Simulation summary

YScN₂ in Pmmm, neutral nitrogen vacancy (next to 2 Sc and 4 Y), vs. pure elements, 24 atoms/cell by PBEsol → formation energy 3.45 eV
InMnF₃(100) surface in Ama2, 6.1 Å thick film by BEEF-vdW (remark: not the ground state) → largest spin moment on one atom 4.535 μB